Computed values

LaAg (Cmcm)
functional: r2SCAN
elastic constant (C11): 55.6 GPa
elastic constant (C12): 47.5 GPa
elastic constant (C13): 36.6 GPa
elastic constant (C22): 69.2 GPa
elastic constant (C23): 48.7 GPa
elastic constant (C33): 71.1 GPa

cubic MnCoRhSi (F-43m, No. 216)
functional: r2SCAN
elastic constant (C11): 312 GPa
elastic constant (C12): 178 GPa
elastic constant (C44): 123 GPa